Computed values

[r2SCAN+U] triclinic LiMn(SO4)F [P-1]: maximum spin moment within an atomic sphere = 4.21 Bohr magnetons
[r2SCAN+rVV10] monoclinic Au2TcBr6 [C2/c]: maximum spin moment within an atomic sphere = 1.97 Bohr magnetons
[r2SCAN+rVV10] orthorhombic Rb3Fe2S4 [Pnma]: maximum spin moment within an atomic sphere = 3.37 Bohr magnetons, average spin splitting in the highest 1 eV of occupied states = 0.004 eV, average spin splitting in the lowest 1 eV of unoccupied states = 0.004 eV
[r²SCAN] tetragonal FeRh2 [I41/amd]: maximum spin moment within an atomic sphere = 3.31 Bohr magnetons, average spin splitting in the highest 1 eV of occupied states = 0.060 eV, average spin splitting in the lowest 1 eV of unoccupied states = 0.10 eV, maximum spin polarisation of the current = 7 %, energy by which the best altermagnetic configuration is favored over the best non-altermagnetic one = 18 meV per magnetic atom
[r2SCAN+rVV10] VTc2O8 [C2/m]: maximum spin moment within an atomic sphere = 1.44 Bohr magnetons
[r²SCAN] orthorhombic WCo2Rh [Cmcm]: maximum spin moment within an atomic sphere = 1.32 Bohr magnetons
[r²SCAN] orthorhombic EuPdIn4 [Cmcm]: maximum spin moment within an atomic sphere = 6.85 Bohr magnetons
[r²SCAN] CrZn2Al [P4/mmm]: maximum spin moment within an atomic sphere = 3.04 Bohr magnetons
[r2SCAN+rVV10] orthorhombic GdSeCl [Pmmn]: maximum spin moment within an atomic sphere = 6.96 Bohr magnetons
[r2SCAN+U] tetragonal MnRhTaO6 [P42nm]: maximum spin moment within an atomic sphere = 2.63 Bohr magnetons, energy by which the best altermagnetic configuration is favored over the best non-altermagnetic one = -6.7 meV per magnetic atom
[r²SCAN] tetragonal CrMnAs [P4/nmm]: maximum spin moment within an atomic sphere = 4.00 Bohr magnetons [experiment: ordered moment = 3.14 μB (Cu2Sb type, for Mn, M(II) site, mainly Mn)]
[r2SCAN+U] monoclinic Ba2LaNpO6 [P21/c]: maximum spin moment within an atomic sphere = 1.85 Bohr magnetons, energy by which the best altermagnetic configuration is favored over the best non-altermagnetic one = -0.6 meV per magnetic atom
[r²SCAN] tetragonal V4PdPt5 [P4/mmm]: maximum spin moment within an atomic sphere = 1.11 Bohr magnetons
[r²SCAN] LiEu2Ge3 [Pnnm]: maximum spin moment within an atomic sphere = 6.83 Bohr magnetons, energy by which the best altermagnetic configuration is favored over the best non-altermagnetic one = -7.5 meV per magnetic atom
[r²SCAN] tetragonal CrFeAl4 [P4/mmm]: maximum spin moment within an atomic sphere = 2.07 Bohr magnetons
[r2SCAN+U] monoclinic RaCeCl4 [C2/c]: maximum spin moment within an atomic sphere = 1.30 Bohr magnetons